DFT results

Q: What does DFT-LDA give for inverse perovskite Sr3SnO (biaxially strained by +1.2% in the (001) plane)?
A: The strain-induced change in total energy is 2.624 meV/atom and the average in-plane stress (tensile positive) is 1.380 GPa.

Task: estimate the CHGNet 0.3.0 (machine-learned potential) result for ordered PbSbO2Br0.5Cl0.5 (space group Amm2) (uniaxial strain ∥ [001]: -0.8%) (remark: doubtful: it relaxed to a cell whose proportions differ from the given one's by over 8%).
Answer: strain-induced change in total energy 0.080 meV/atom and stress along the uniaxial loading direction (positive for tension) -0.148 GPa

Q: What does BEEF-vdW give for Sr2Li2HfSe5 (space group C2/m) (biaxially strained by -1% in the (001) plane) (remark: doubtful: the cell may not be fully relaxed)?
A: The strain-induced change in total energy is 1.636 meV/atom.

Q: What does rVV10 give for GeAs2Te4 (space group R-3m) (-3.6% [1-100] uniaxial strain, lateral dimensions fixed)?
A: The strain-induced change in total energy is 11.29 meV/atom and the stress along the uniaxial loading direction (positive for tension) is -3.567 GPa.